- reconstructed clean monoclinic HfO2(001) in which each replaced O then gave way to 2 F, at 11.4 per nm², recoil ejection of HfF4 from the surface, one trajectory at a recoil energy of 19.1 eV, collective outward-normal kick to HfF4 including bridging ligands, 2 Hf-O, 1 Hf-F and 4 F-Hf surface bonds, Hf 1.22 Å below the highest atom, 1.06 nm² cell, 0 K: r²SCAN molecular dynamics (remark: may be off, as the trajectory didn't conserve energy well) magnetic moment summed over the atomic spheres of the HfF4 at 134.59 fs 0.00 Bohr magnetons, magnetic moment summed over the atomic spheres of the HfF4 at 164.08 fs 0.00 Bohr magnetons, magnetic moment summed over the atomic spheres of the HfF4 at 195.78 fs 0.00 Bohr magnetons, magnetic moment summed over the atomic spheres of the HfF4 at 235.88 fs 0.00 Bohr magnetons, magnetic moment summed over the atomic spheres of the HfF4 at 275.18 fs 0.00 Bohr magnetons, magnetic moment summed over the atomic spheres of the HfF4 at 316.13 fs 0.00 Bohr magnetons